With r²SCAN, we obtain for Y$_3$Co$_2$Si$_4$ (space group C2/m, #12) a plasma frequency of 2.31 eV, a rms Fermi velocity of 2.86 ×10⁵ m/s, a resistivity times mean free path of 29.4 ×10⁻¹⁶ Ω m², a lowest plasma frequency of 1.53 eV, a highest plasma frequency of 2.75 eV and a resistivity times mean free path along best axis of 22.3 ×10⁻¹⁶ Ω m².

With r²SCAN, we obtain for CrNiP (space group P$\bar{6}$2m, #189) an elastic constant (C11) of 286 GPa, an elastic constant (C12) of 103 GPa, an elastic constant (C13) of 109 GPa, an elastic constant (C33) of 266 GPa and an elastic constant (C44) of 101 GPa.

Calculations on Rb$_2$AsO$_3$F (space group Pnma, #62) with r²SCAN yield an electrons per atom (filled shells, Rb 4p) of 6.0, a band centre from the valence band top (filled shells, Rb 4p) of -8.50 eV, an electrons per atom (filled shells, As 4s) of 0.5, a band centre from the valence band top (filled shells, As 4s) of -7.52 eV, an electrons per atom (filled shells, As 4p) of 1.2 and a band centre from the valence band top (filled shells, As 4p) of -3.80 eV.

Calculations on Sr$_2$Pd$_4$Ga$_3$Ge (space group P$\bar{4}$m2, #115) with r²SCAN yield a formation energy of -0.74 eV/atom.

Calculations on Na3NbF7 (space group Cm) with r²SCAN yield a calculated least direct gap of 0.71 eV.

With r²SCAN, we obtain for ErCuW$_2$O$_8$ (space group P2/c, #13) a mean Bader basin volume (Er) of 12.6 Å³, a mean Bader basin volume (Cu) of 11.0 Å³, a mean Bader basin volume (W) of 9.1 Å³ and a mean Bader basin volume (O) of 12.8 Å³.

Calculations on V$_4$Cr$_2$Ga (space group R$\bar{3}$m, #166) with r²SCAN yield a wavelength (dip in reflectance) of 720 nm and a reflectance (dip in reflectance) of 53 %.

Calculations on Sr$_2$Ni$_2$Ir (space group Immm, #71) with r²SCAN yield a magnetisation of 0.021 T and a spin polarisation at Fermi level of -22 %.

With r2SCAN+rVV10 shifted to the HSE06 gap, we obtain for Cs2YbIBrCl2 (space group I4mm) an onset of direct absorption at 1 per μm of 3.42 eV, a calculated onset above band gap of 0.26 eV, an onset of direct absorption at 10 per μm of 4.06 eV, a direct absorption at 589 nm of 0.00 per μm and an efficiency of an ideal solar cell 0.5 μm thick by direct absorption of 1.7 %.

Calculations on LaCeAsO2 (space group I4mm) with r2SCAN shifted to the HSE06 gap yield a refractive index at long wavelengths of 4.27, an electronic permittivity of 18.2, a refractive index at 589 nm of 1.59, a birefringence at long wavelengths of 1.083, a birefringence at 589 nm of 0.085 and an onset of direct absorption at 1 per μm of 0.56 eV.

With r²SCAN, we obtain for Rb3Ho(PO4)2 (space group P-3m1) (remark: 4f levels left out) an energy above hull of 0.0 meV/atom and a density of 4.49 g/cm³.

With r²SCAN, we obtain for LaAgAs2 (space group Fmm2) a field gradient Vzz (La) of 5.58 ×10²¹ V/m², a field gradient's asymmetry (La) of 0.04, a quadrupole coupling size (La) of 27.8 MHz, a highest NQR line (La) of 5.95 MHz, a field gradient Vzz (Ag) of -0.33 ×10²¹ V/m² and a field gradient's asymmetry (Ag) of 0.33.

With r²SCAN, we obtain for ThMgIr$_2$H$_6$ (space group R$\bar{3}$m, #166) an electrons per atom (filled shells, Th 6d) of 2.5, a band centre from the valence band top (filled shells, Th 6d) of -4.37 eV, an electrons per atom (filled shells, Th 5f) of 0.7, a band centre from the valence band top (filled shells, Th 5f) of -2.62 eV, an electrons per atom (filled shells, Ir 5d) of 8.1 and a band centre from the valence band top (filled shells, Ir 5d) of -3.13 eV.

Calculations on ZrMnFeP$_2$ (space group I$\bar{4}$m2, #119) with r²SCAN yield an interband ε2 (0.5 eV) of 43, an interband ε2 (0.75 eV) of 49, an interband ε2 (1 eV) of 24, an interband ε2 (1.25 eV) of 21, an interband ε2 (1.5 eV) of 19 and an interband ε2 (2 eV) of 14.

Calculations on La$_3$PrZr$_4$O$_{14}$ (space group R$\bar{3}$m, #166) with r²SCAN yield a mean Bader charge (La) of 2.17 e, a mean Bader charge (Pr) of 2.25 e, a mean Bader charge (Zr) of 2.68 e and a mean Bader charge (O) of -1.39 e.

With r²SCAN, we obtain for Mg2Pd3Cu2 (space group C2/m) a plasma frequency of 6.28 eV, a rms Fermi velocity of 8.07 ×10⁵ m/s, a resistivity times mean free path of 10.6 ×10⁻¹⁶ Ω m², a lowest plasma frequency of 6.06 eV, a highest plasma frequency of 6.54 eV and a resistivity times mean free path along best axis of 10.2 ×10⁻¹⁶ Ω m².

With r2SCAN+U, we obtain for Mn13FeSi2O22 (space group P-3m1) a net magnetic moment of 1.39 μB/atom.

Calculations on Hf$_6$PdCu (space group I4/mmm, #139) with r²SCAN yield a width of hyperbolic range of 0.00 eV and a mean interband ε2 from 800 to 2500 nm of 46.

Calculations on Sc$_4$Ir$_2$PdGa (space group R$\bar{3}$m, #166) with r²SCAN yield a unscreened plasma energy of free electrons of 4.86 eV, a least unscreened plasma energy over polarisations of 4.47 eV, a lowest plasmon of 13.36 eV, a plasmonic quality −ε1/ε2 at 633 nm of 0.21, a sunlight absorbed by an opaque piece of 43 % and a daylight through a 10 nm film of 46 %.

With r2SCAN+rVV10, we obtain for SrAg$_2$CuCl$_6$ (space group P1, #1) a nearest neighbours (Cu–Cl) of 2.31 Å, a nearest neighbours (Ag–Cl) of 2.57 Å and a nearest neighbours (Sr–Cl) of 2.82 Å.

With HSE, we obtain for Rb$_2$InHCl$_6$ (space group Cm, #8) a calculated band gap of 4.79 eV.

With r2SCAN+rVV10, we obtain for La$_4$PtPS$_2$ (space group P2/m, #10) a mean Bader basin volume (La) of 22.3 Å³, a mean Bader basin volume (Pt) of 33.5 Å³, a mean Bader basin volume (P) of 31.5 Å³ and a mean Bader basin volume (S) of 28.9 Å³.

With r²SCAN, we obtain for strontium-intercalated graphite (SrC$_6$) a reflectance (450 nm) of 52 %, a reflectance (550 nm) of 62 %, a reflectance (633 nm) of 73 % and a reflectance (650 nm) of 75 %.

Calculations on ZrTiPt (space group Amm2) with r²SCAN yield a calculated band gap with spin-orbit coupling of 0.00 eV.